{"compound": "BiOS", "space_group": "P-1", "method": "r2SCAN+rVV10", "E_form [eV per atom]": -0.95}